We ran PET-OMat-S (machine-learned potential) on Cr3Mo5 (P4/mmm) and found that its lowest Γ-point phonon frequency excluding acoustic modes (imaginary reported as negative) is 75.63 cm⁻¹. When Ag3GdIn3Y2 (Amm2) ((001)-plane biaxial strain: -0.5%) is calculated with PET-OMat-S (machine-learned potential), the atomic volume is 24 Å³/atom. When BaMoSe3 (P63/mmc) is calculated with PET-OMat-S (machine-learned potential) (remark: without LO-TO splitting), the highest-frequency Γ mode without LO–TO splitting is 215 cm⁻¹. When CO2 (P42/mnm) (4 GPa) is calculated with G0W0+BSE, the EB of the lowest-lying direct exciton is 4.497 eV and the real part of the complex refractive index at 589 nm with excitonic effects is 1.534. As measured, CO2 (solid, Pa-3) at ambient pressure has a refractive index of 1.41 (at 589 nm). When Zr5Sn2C3 (R-3m) is calculated with vdW-DF3-opt1 (remark: doubtful: it includes the strain energy of another functional's geometry), the formation energy per atom is -0.9 eV/atom. We ran BLYP on Cr2NbO8V (Pmmm) and found that its computed E_gap is 0.0 eV. We ran HISS on LuNiZn4 (F-43m) and found that its computed E_gap is 0.0 eV. We ran MS-PBEl on LiLuSn2 (P4/nmm) and found that its density of states within about 0.2 eV of the Fermi energy is 0.501 states/eV per atom. When Ga3Hf5 (P63/mcm) ((0001)-plane biaxial strain: -0.8%) is calculated with r2SCAN, the computed E_gap is 0.0 eV. We ran HSE06 on AlC2V4Zn (P-6m2) (+3% [1-100] uniaxial strain, lateral dimensions fixed) and found that its computed E_gap is 0.0 eV. We ran RPA@r²SCAN on AlSiTa (P3112) and found that its formation energy per atom is -0.3 eV/atom. When Al2B2N3As (Imm2) is calculated with r²SCAN+rVV10, the unit-cell edge length a is 3.021 Å, the b is 12.50 Å, the lattice constant c is 5.276 Å, the crystallographic density Dx is 3.209 g/cm^3 and the ⟨dNN⟩ is 1.690 Å. When Br6CoRh (R-3) is calculated with optPBE-vdW, the density of states within about 0.2 eV of the Fermi energy is 1.016 states/eV per atom, the degree of spin polarisation around EF is -24.17 % and the largest single-site spin moment (m_max) is 2.323 μ_B. When Au2CuNi3Sn2 (Pm) (+2.4% strain applied along the [100] axis) is calculated with r2SCAN, the density of states within about 0.2 eV of the Fermi energy is 0.535 states/eV per atom, the E_strained − E_unstrained is 1.975 meV atom⁻¹ and the uniaxial normal stress (compression negative) is 1.603 GPa. When Cl6HgMnNa2 (R3) (alternating spin-up and spin-down (10-11) planes) is calculated with r2SCAN, the atomic volume is 24 Å³/atom. When CuIn2V (P4/mmm) is calculated with PBEsol, the computed E_gap is 0.0 eV. When Ir2Ta3 (P4/mmm) is calculated with BLYP, the atomic volume is 17 Å³/atom. When C2H4N2S2 (P21/c) (4 GPa) is calculated with vdW-DF2 (remark: doubtful), the me* is 2.35 m₀. We ran LDA on Fe6Ge4NbSi2 (P6/mmm) (remark: doubtful: the cells may be in different spin or electronic states, so their differences needn't come from the stated change) and found that its density of states within about 0.4 eV of the Fermi energy is 1.327 states/eV per atom and its largest single-site spin moment (m_max) is 0.977 μ_B. When Mo2SnS6 (P3m1) is calculated with r²SCAN+D3(BJ), the unit-cell edge length a is 3.309 Å, the lattice constant c is 18.31 Å, the crystallographic density Dx is 4.809 g/cm^3 and the ⟨dNN⟩ is 2.462 Å. When As4Ga3In3P2 (P3m1) is calculated with r2SCAN, the computed E_gap is 0.4 eV. We ran r2SCAN on AgIn9Ni5 (P31m) ((0001)-plane biaxial strain: -1%) and found that its unit-cell edge length a is 7.593 Å, its lattice constant c is 5.419 Å, its crystallographic density Dx is 8.805 g/cm^3, its ⟨dNN⟩ is 2.645 Å, its shortest center-to-vertex distance in the In coordination polyhedron is 2.589 Å and its longest In bond length in the first coordination shell is 3.316 Å. We ran optB88-vdW on Mg2CdZn2Se5 (I-4m2) and found that its reciprocal of the direction-averaged inverse hole effective mass is 0.385 m₀. When Br8C10N2 (P21/c) (3 GPa) is calculated with LDA, the atomic volume is 17 Å³/atom.